Calculated properties

When the acid hydrolysis of the Si–Si bond in the silicon cluster model SiH(OH)₂-SiH₃ by H₃O⁺ in aqueous solution (adduct-free direct pathway, 1 M etchant, 3 added explicit waters) is calculated with r²SCAN-D4/SMD//B3LYP-D4 (remark: this method missed its lab check; probably too high, as the hydronium must stay beside the bond), the free energy of activation ΔG_act (25 °C, max. rise from reactants or any prior minimum) is 135.7 kJ mol⁻¹ and the per-bond log10 TST rate (rate in s⁻¹) for 1 M etchant at T = 25 °C is -11.0.

We ran ωB97M-V/SMD//B3LYP-D4 on the aqueous cleavage of the Si-Br bond of Si(SiH3)3-Br (a cluster model of silicon after a halogen's etch) by HF2⁻ (1 further explicit water, etchant at 1 mol/L, associative path) (remark: this method missed its lab check; rough, as its top isn't a saddle; with so few waters the barrier may be far off) and found that its free energy of activation ΔG_act (25 °C, max. rise from reactants or any prior minimum) is 29.5 kJ mol⁻¹ and its per-bond log10 TST rate (rate in s⁻¹) for 1 M etchant at T = 25 °C is 7.6.

We ran r²SCAN-D4/SMD//B3LYP-D4 on the aqueous cleavage of the Si-O bond of Si(OH)3-OTi(OH)3 (a cluster model of a silicate of Ti) by OH⁻ (3 further explicit waters, etchant at 1 mol/L, associative path) (remark: this method missed its lab check; the metal has fewer neighbors than in many solids, so may react far more easily than its film; the metal may hold too few waters; forms with a further bridge, which can be much lower, were left out) and found that its free energy of activation ΔG_act (25 °C, max. rise from reactants or any prior minimum) is 65.6 kJ mol⁻¹ and its per-bond log10 TST rate (rate in s⁻¹) for 1 M etchant at T = 25 °C is 1.3.

When the aqueous cleavage of the Si-H bond of SiH(GeH3)(OH)-H (a cluster model of SiGe) by F⁻ (3 further explicit waters, etchant at 1 mol/L, an alternative to the lowest path found, associative path) is calculated with r²SCAN-D4/SMD//B3LYP-D4 (remark: this method missed its lab check; rough, as a constrained structure stands in for a saddle), the free energy of activation ΔG_act (25 °C, max. rise from reactants or any prior minimum) is 66.7 kJ mol⁻¹.

When the aqueous cleavage of the Si-O bond of Si(CH3)(OH)2-OSiH3 (a cluster model of a low-k organosilicate) by H3PO4 (4 further explicit waters, etchant at 1 mol/L, an alternative to the lowest path found, associative path) is calculated with LC-ωPBE-D3(BJ)/SMD//B3LYP-D4 (remark: this method missed its lab check), the free energy of activation ΔG_act (25 °C, max. rise from reactants or any prior minimum) is 83.2 kJ mol⁻¹.

When neutral Si–N hydrolysis of SiF₃-NHSi(OH)₃ (Si3N4 cluster model) in water (in neat water with 3 additional explicit waters, associative route) is calculated with LC-ωPBE-D3(BJ)/SMD//B3LYP-D4 (remark: this method missed its lab check; ωB97M-V's Si-N barriers are far below those from measured etch rates), the free energy of activation ΔG_act (25 °C, max. rise from reactants or any prior minimum) is 20.0 kJ mol⁻¹ and the log10 of the reaction rate per bond in 1/s from the Eyring equation for pure water at 25 °C is 9.3.

When silicon–silicon bond cleavage of SiH₃–SiH₃ by F⁻ in water, modelling silicon (1 M etchant, 6 more waters treated explicitly, direct channel with no intermediate adduct, distinct from the lowest-lying path found) is calculated with DLPNO-CCSD(T)/CBS//B3LYP-D4 plus ωB97M-V/SMD solvation (remark: this method missed its lab check; rough, as a constrained structure stands in for a saddle), the free energy of activation ΔG_act (25 °C, max. rise from reactants or any prior minimum) is 109.2 kJ mol⁻¹.

We ran PBE0-D3(BJ)/SMD//B3LYP-D4 on Ge-Si bond breaking by HF(aq) plus H₃O⁺(aq) in SiGe modeled as a Ge(SiH₃)₂(OH)-SiH₃ cluster (3 further explicit waters, etchant at 1 mol/L, its parts already together, an alternative to the lowest path found, dissociative path) (remark: this method missed its lab check; rough, as a constrained structure stands in for a saddle; ωB97M-V's barriers for Ge and SiGe are far above those from measured etch rates) and found that its free energy of activation ΔG_act (25 °C, max. rise from reactants or any prior minimum) is 173.7 kJ mol⁻¹.